Calculated properties

When Li5Ir2PdPt2 in P-6m2 is calculated with r2SCAN+rVV10, the vF (rms) is 6.97 10⁵ m/s, the ωp,min over all directions is 0.63 eV, the resistivity × electron MFP, worst axis is 339.7 10⁻¹⁶ Ω m², the highest Drude plasma frequency along any direction is 8.15 eV and the range of the plasma energy ħω_p over all directions (highest minus lowest) is 7.52 eV.

When hexagonal In3Y5 in P63/mcm is calculated with r²SCAN, the vF (rms) is 1.54 10⁵ m/s.